Simulation summary

Q: What does HSE06 on r²SCAN geometries give for an O atom (bonded to 1 In and 2 Ga; 3.62 Å from the defect) at interstitial H (charge -1; as a hydroxyl; nearest metals Zn at 2.3 Å, Zn at 2.5 Å, Ga at 2.6 Å, Zn at 2.6 Å and Ga at 2.7 Å) in InGaZnO4 in the amorphous phase (remark: such values missed their lab check; a learned potential made the glass; metals trap two of the electrons, and in HSE06 such forms are almost never as stable as charge +1)?
A: The NQCC C_Q for ¹⁷O is 6.02 MHz.

Task: estimate the r2SCAN meta-GGA result for an O atom (bonded to 2 In and 1 Ga; to 2 In, 1 Ga and 1 Zn without the defect; 2.78 Å from the defect) at an O vacancy holding one H (charge +1; as H on metal; the missing O was bonded to 1 In, 1 Ga and 2 Zn; nearest metals Zn at 2.0 Å, Zn at 2.0 Å, In at 2.2 Å, Ga at 2.5 Å and Zn at 3.4 Å) in amorphous In-Ga-Zn oxide (In:Ga:Zn = 1:1:2) (remark: such values missed their lab check; a learned potential made the glass).
Answer: NQCC C_Q for ¹⁷O 3.56 MHz and electric field gradient asymmetry parameter 0.35

Q: What does LAK on r²SCAN geometries give for an O atom (bonded to 4 Zn at 1.95 to 2.04 Å) (the higher in coupling of 2 such) in amorphous In-Zn oxide (In:Zn = 1:5) (defect-free, quenched sample 1) (remark: such values missed their lab check; a learned potential made the glass)?
A: The NQCC C_Q for ¹⁷O is 2.57 MHz.

Task: estimate the LAK on r²SCAN geometries result for an O atom (bonded to 3 In; 3.62 Å from the defect) at an O vacancy (charge 0; the missing O was bonded to 4 In; nearest metals In at 1.6 Å, In at 1.8 Å, In at 2.2 Å, In at 2.5 Å and In at 3.6 Å) in In2O3 in the amorphous phase (remark: such values missed their lab check; a learned potential made the glass).
Answer: NQCC C_Q for ¹⁷O 4.33 MHz